Computed values

We ran ωB97M-V/SMD//B3LYP-D4 on the wet-etch step in which aqueous F⁻ breaks the Si-Ge bond of the SiGe cluster model SiH2(OH)-Ge(SiH3)3 (with 3 extra explicit water molecules and 1 M etchant, via an associative route) (remark: this method missed its lab check; the change with temperature is unreliable; ωB97M-V's barriers for Ge and SiGe are far above those from measured etch rates) and found that its Gibbs energy of activation at 80 °C taken as the largest increase from the reactants or any preceding minimum is 44.1 kJ mol⁻¹ and its log10 k (Eyring, per bond, k in s⁻¹, 80 °C, 1 M etchant) is 6.3.
We ran DFT-r2SCAN on the (N_i–B_Ga) defect complex in alpha-gallium nitride (charge +3, Cs symmetry, local vibrational mode: the highest of 13, shared by the defect's N and B) and found that its harmonic vibrational frequency is 1317 cm^-1, its harmonic LVM frequency (defect nitrogen as ¹⁵N instead of ¹⁴N) is 1290 cm^-1 and its harmonic wavenumber ν̃ after ¹¹B → ¹⁰B isotope substitution of the defect boron atom is 1333 cm^-1.
When a shorted capacitor of wurtzite Al0.67Sc0.33N (0001) on Pt(111) and under Pd(111) (8 cation planes thick, ordered alloy with zigzag chains of the rarer cation, fcc Pt and fcc Pd strained to fit the film, abrupt single-domain model, polarized toward the top interface) is calculated with HSE06 band edges on the r2SCAN+rVV10 line-up (remark: this method missed its lab check), the electron Schottky barrier height with polarization pointing away from the interface is 2.16 eV, the electron Schottky barrier height with polarization pointing toward the interface is 2.14 eV, the hole barrier Φ_h at the interface with negative bound polarization charge is 2.03 eV and the Φ_p (P pointing toward the interface) is 2.05 eV.
We ran r2SCAN+rVV10 on a short-circuited Ru(0001)/wurtzite AlN(0001)/Ru(0001) capacitor (8 cation planes thick, hcp Ru strained to fit the film, abrupt single-domain model, with 1/3 N removed for each outermost cation at its top interface, at the bottom electrode) (remark: this method missed its lab check; includes any change in the interface's bonding) and found that its change in electron Schottky barrier height on polarization reversal (P away from minus toward the electrode) is -0.24 eV and its effective screening length is -0.008 Å.